Simulation summary

[EAM (force field)] Fe-Co compound FeCo8 (space group I4/mmm, No. 139) (remark: without LO-TO splitting): highest-frequency Γ mode without LO–TO splitting = 269 cm-1
[SevenNet-l3i5 (machine-learned potential)] NbWCu2Rh2 (space group Imm2) (remark: without LO-TO splitting): highest-frequency Γ mode without LO–TO splitting = 348 cm-1
[PET-OMAD-S (machine-learned potential)] niobium zirconium nitride (NbZr5N5) (space group C2/m, No. 12) (remark: without LO-TO splitting): highest-frequency Γ mode without LO–TO splitting = 528 cm-1
[MACE-MPA-0 (machine-learned potential)] Pt-Fe-Ni compound Pt3FeNi4 (space group Pmm2, No. 25) (remark: without LO-TO splitting): highest-frequency Γ mode without LO–TO splitting = 225 cm-1